DFT results

With RPBE//r2SCAN+rVV10, we obtain for the etch step CCl4(g) → CCl3 (on 2 Ga) + Cl (on 1 Ga), where the CCl3 is held only through its Cl, with no bond from its C to the surface (CCl4 breaking its C-Cl bond) on clean GaN(10-10) (computational cell spanning 0.99 nm² in the surface plane) (remark: not checked against measurements; a structure isn't fully relaxed; the path was followed in a higher electronic state) an intrinsic activation barrier (referenced to the adsorbed reactants) of 0.44 eV, a transition-state energy relative to the separated reactants of 0.57 eV and an overall energy barrier (largest rise from any state to a later one) of 0.57 eV. Calculations on Pt on the Ge site in quartz-type GeO2 (using elemental reference phases for the atomic chemical potentials) with HSE06 (remark: a hybrid suits this metal reservoir poorly; not checked against measurements) yield a formation energy (charge -1, Fermi level at VBM) of 10.68 eV and a formation energy (charge -2, Fermi level at VBM) of 15.70 eV. Calculations on acac loss from adsorbed Ir(acac)(CO)2, giving Ir(CO)2* and acac*, over Ir(111) at a precoverage of 5.6 CO per nm² (1.61 nm² cell, acac: acetylacetonate) with harmonic transition-state theory on RPBE//rev-vdW-DF2 (remark: DFT didn't follow the whole path; may be too fast, as any rise to the separated fragments isn't counted; the reactant is unbound in this method, so this means little) yield a 200 °C forward rate constant, log10(k/s⁻¹) of -6.2, a 300 °C forward rate constant, log10(k/s⁻¹) of -2.8 and a 400 °C forward rate constant, log10(k/s⁻¹) of -0.4. With RPBE//r2SCAN+rVV10, we obtain for the reaction 1/2 N2(g) → N(surface) on bare Nb(110) following nitrogen adsorption, 6.5 × 10¹⁴ cm⁻² N added (simulation cell with a 0.92 nm² cross-section parallel to the surface) (remark: r2SCAN+rVV10 missed its lab check; a rebuilt layer, which a real surface needn't reach) a ΔEr averaged over coverage from 0 to this value of -2.14 eV and a coverage-averaged reaction energy, 4.3 nm⁻² → this coverage of -2.02 eV. Calculations on interstitial O near the interface of Al2O3 on cation-terminated In0.5Ga0.5As(001) (6.0 Å into the In0.5Ga0.5As from interface 2, the lower cation-terminated (001) face of In0.5Ga0.5As against Al2O3, bonded to 1 As + 1 Ga + 1 In at charge +2, bonded to 2 Ga + 2 In at charge -2) with HSE06 (remark: one site in one model; shallow levels aren't counted; its depth differs with its charge) yield a stable defect charge at EF − EV = 0, with EV that of In0.5Ga0.5As of 2 e and a lowest-energy charge state with the Fermi level at the In0.5Ga0.5As CBM of 0.00 e. With HSE06, we obtain for Hf on Sb's site in stibnite Sb2S3 (space group Pnma) (on the 4c site with 5 S neighbours at a mean 2.70 Å, with the pure elements as reservoirs) (remark: a hybrid suits this metal reservoir poorly; not checked against measurements) a defect formation energy E^f for a mid-gap Fermi level of -3.87 eV, a favored charge state for the Fermi level at the gap center of 1 e, a formation energy (charge +1, Fermi level at VBM) of -4.79 eV and a formation energy (charge -1, Fermi level at VBM) of -1.88 eV. Calculations on ordinary-density a-SiO2 from a bond-switching model, with one extra Mo atom (in the 0 charge state, mean over the most stable site of each cell) with r²SCAN (remark: not checked against measurements; the glass is a bond-switching model) yield a solution energy with bulk molybdenum as the reference state of 4.70 eV and an E_sol vs. isolated Mo atom of -0.92 eV. Calculations on the reaction Si-N + H2 → Si-H + H-N of one molecule with one Si-N bond in Hf2Si2O5N2 in non-crystalline form (at one Si–N bond (1.71 Å) chosen for its low-lying transition state, where the attacked Si has 2 O and 2 N neighbors and the leaving N has 1 Si and 3 Hf, at 84°, 123° and 134° to the bond) with r2SCAN+rVV10 (remark: barely checked against measurements; a learned potential made the glass; other bonds change too; probably about 0.2 eV too low, to judge by coupled cluster on molecules; the search is unsure in glasses with a metal; the attacked bond doesn't fully break; a higher saddle may lie on the way) yield a ΔE‡ (relative to the separated gas molecule and glass) of 1.34 eV and an energy barrier relative to the most stable pre-reaction complex at the bond of 1.27 eV. Calculations on Si(100)-p(2×2) + 3.4 I/nm², adsorbed on the bare buckled-dimer surface (simulation cell with a 1.18 nm² cross-section parallel to the surface) with r2SCAN+rVV10 (remark: this method missed its lab check on level shifts) yield a highest occupied energy level in the top half of the slab with respect to vacuum of -5.49 eV and a LUMO level of the upper half of the slab relative to vacuum of -4.76 eV. Calculations on Co on the B site in BN (space group F-43m, No. 216) (charge 0, spin 1, about Cs symmetry, nucleus: N with 3 B at 1.51 to 1.55 Å and 1 Co at 1.77 Å, 1.77 Å from the atom with the most spin) with HSE06 yield a ¹⁴N isotropic hyperfine coupling constant of 0.72 MHz, a nitrogen-14 anisotropic hyperfine parameter (A∥ − a)/2 of -1.43 MHz, a Voronoi atomic spin population ρ of 0.011 electrons and a Np↑ − Np↓ in the atom's PAW sphere of -0.002 electrons. With HSE06 on r2SCAN geometries, we obtain for an O atom (bonded to 1 In, 1 Ga and 2 Zn at 1.85 to 2.26 Å) in a-InGaZnO (In:Ga:Zn = 2:1:3) (defect-free, melt-quenched sample 6) (remark: such values missed their lab check; a learned potential made the glass; the sign means little, as η is near 1) a C_Q(¹⁷O) of -2.13 MHz. With B2GP-PLYP-D3(BJ)//ωB97X-D3(BJ), we obtain for gaseous NbF4(OtBu) (name: (tert-butoxo)tetrafluoroniobium) (remark: not checked against measurements; an electronic state is unsure) a vertical ionization energy of 11.79 eV. With r2SCAN on HSE06 geometries, we obtain for Si on the Hf site neighboring Zr on the Hf site in HfO2 (space group Pca21, No. 29) (charge -1, spin 1/2, about C1 symmetry, nucleus: Si with 3 O at 1.68 to 1.71 Å, part of the defect and with the most spin) (remark: the electron may be partly the host's own) a Voronoi atomic spin population ρ of 0.600 electrons. Calculations on In on the Zn site neighboring an O-site vacancy in ZnO (M_tot = 0 μ_B at q = +3, M_tot = 1 μ_B at q = +2, metastable state at q = +3) with DD-r2SCAN (remark: one charge is never the lowest (negative U); the pair isn't bound at some charges; one vibration describes it poorly; such barriers missed their lab check, and real ones can be far lower) yield a Marcus activation energy for electron capture by the defect in charge state +3 of 0.28 eV, a classical hole trapping barrier from configuration-coordinate potential energy curves, defect charge +2 before capture of 0.01 eV and a Marcus-theory energy barrier to hole capture, initial charge +2 of 0.03 eV. With PBEsol on rescaled r2SCAN geometries, we obtain for Br bound to the Ta vacancy in TaC (space group Fm-3m, No. 225) (Br surrounded by 5 Ta and 9 C, with matrix C pushed off the regular sites) (remark: not checked against measurements; the small cell strains the interstitial, raising its energy) a ZPE-uncorrected E_bind(Br_i–vacancy) with attraction taken as positive of 5.85 eV and a zero-point-corrected vacancy binding energy E_bind of interstitial Br (ZPE from r2SCAN, positive when binding is favorable) of 5.85 eV. With r2SCAN+rVV10 on r2SCAN geometries, we obtain for an extra Ni atom in densified amorphous SiO2 (in the 0 charge state, mean over the most stable site of each cell) (remark: not checked against measurements; the glass is a bond-switching model) a solution energy with bulk nickel as the reference state of 2.84 eV and an E_sol vs. isolated Ni atom of -2.00 eV.